Calculated properties

Q: What does PBEsol + non-self-consistent spin-orbit coupling on rescaled r2SCAN geometries give for a substrate-free layer, 0.87 nm thick, parallel to the (110) plane of tetragonal Al3 Ru2 (space group I4/mmm) (4 atomic layers thick, [1-1-1] transport direction, T = 300 K) (remark: not checked against measurements)?
A: The ballistic electrical conductance per unit transverse length is 4.87 G₀/nm, the ballistic Landauer conductance per cross-sectional area G/A is 0.434 ×10¹⁵ S/m², the conductance per unit cross section relative to bulk in the ballistic limit is 1.37 and the σ/σ_bulk (same constant τ) is 1.01.

Q: What does PBEsol + non-self-consistent spin-orbit coupling on rescaled r2SCAN geometries give for a substrate-free layer, 1.28 nm thick, parallel to the (0001) plane of hexagonal tungsten monocarbide (WC) (space group P-6m2) (9 atomic layers thick, W-terminated top and bottom, top side covered with 6.8 ordered H adatoms per nm², current in the [11-20] direction at 300 K) (remark: not checked against measurements)?
A: The ballistic electrical conductance per unit transverse length is 7.08 G₀/nm, the ballistic Landauer conductance per cross-sectional area G/A is 0.431 ×10¹⁵ S/m², the conductance per unit cross section relative to bulk in the ballistic limit is 1.44, the σ/σ_bulk (same constant τ) is 1.16 and the ballistic conductance ratio G/G_clean (same crystallographic direction) is 1.01.

Q: What does RPBE on rescaled r2SCAN geometries give for a substrate-free layer, 0.85 nm thick, parallel to the (100) plane of tetragonal dimolybdenum nitride (Mo₂N) (space group I4₁/amd) (4 atomic layers thick, [001] transport direction, T = 300 K) (remark: not checked against measurements)?
A: The ballistic Landauer conductance per unit width at μ − E_F = -0.2 eV is 5.46 G₀/nm, the ballistic Landauer conductance per unit width at μ − E_F = -0.1 eV is 4.38 G₀/nm, the ballistic Landauer conductance per unit width at μ − E_F = +0.1 eV is 4.65 G₀/nm and the ballistic Landauer conductance per unit width at μ − E_F = +0.2 eV is 5.98 G₀/nm.

Task: estimate the PBEsol on rescaled r2SCAN geometries result for a free-standing 0.73 nm thick (001) film of HfSi2 (space group Cmcm) (4 atomic layers, 300 K, current along [1-10]) (remark: not checked against measurements).
Answer: ballistic electrical conductance per unit transverse length 4.81 G₀/nm, ballistic Landauer conductance per cross-sectional area G/A 0.515 ×10¹⁵ S/m², conductance per unit cross section relative to bulk in the ballistic limit 1.99 and σ/σ_bulk (same constant τ) 2.46

Task: estimate the r²SCAN result for a substrate-free layer, 1.01 nm thick, parallel to the (110) plane of cubic triniobium aluminide (Nb₃Al) (space group Pm-3n) (11 atomic layers thick, terminated on each side by Nb 0.92 Å above the next Al plane before relaxation, current in the [1-10] direction at 300 K) (remark: not checked against measurements; magnetic here, unlike the bulk, perhaps spuriously; functionals differ widely on its moments; another spin state competes).
Answer: ballistic Landauer conductance per unit width at μ − E_F = -0.2 eV 9.23 G₀/nm, ballistic Landauer conductance per unit width at μ − E_F = -0.1 eV 8.73 G₀/nm, ballistic Landauer conductance per unit width at μ − E_F = +0.1 eV 6.25 G₀/nm and ballistic Landauer conductance per unit width at μ − E_F = +0.2 eV 5.27 G₀/nm

Q: What does PBEsol + non-self-consistent spin-orbit coupling on rescaled r2SCAN geometries give for a substrate-free layer, 1.9 nm thick, parallel to the (10-10) plane of trigonal Al3 Pd2 (space group P-3m1) (16 atomic planes, both outermost planes Al, [0001] transport at 300 K) (remark: not checked against measurements)?
A: The ballistic Landauer conductance per unit width at μ − E_F = -0.2 eV is 8.94 G₀/nm, the ballistic Landauer conductance per unit width at μ − E_F = -0.1 eV is 8.44 G₀/nm, the ballistic Landauer conductance per unit width at μ − E_F = +0.1 eV is 8.21 G₀/nm and the ballistic Landauer conductance per unit width at μ − E_F = +0.2 eV is 8.84 G₀/nm.

Task: estimate the PBEsol on rescaled r2SCAN geometries result for a substrate-free layer, 0.39 nm thick, parallel to the (001) plane of tetragonal ditungsten nitride (W₂N) (space group I4₁/amd) (thickness 6 atomic layers, W-terminated on both sides and cleaved 0.14 Å above the next N plane, T = 300 K, transport along the less conducting of the in-plane <100> axes) (remark: not checked against measurements).
Answer: ballistic electrical conductance per unit transverse length 2.17 G₀/nm, ballistic Landauer conductance per cross-sectional area G/A 0.430 ×10¹⁵ S/m², conductance per unit cross section relative to bulk in the ballistic limit 0.469 and σ/σ_bulk (same constant τ) 0.253

Task: estimate the RPBE on rescaled r2SCAN geometries result for a substrate-free layer, 0.71 nm thick, parallel to the (111) plane of cubic metallic silver (Ag) (space group Fm-3m) (slab of 3 atomic layers, ordered F adlayer (6.9 atoms/nm²) on the top surface, 300 K, transport along [10-1]) (remark: not checked against measurements).
Answer: ballistic Landauer conductance per unit width at μ − E_F = -0.2 eV 5.38 G₀/nm, ballistic Landauer conductance per unit width at μ − E_F = -0.1 eV 5.35 G₀/nm, ballistic Landauer conductance per unit width at μ − E_F = +0.1 eV 5.39 G₀/nm and ballistic Landauer conductance per unit width at μ − E_F = +0.2 eV 5.47 G₀/nm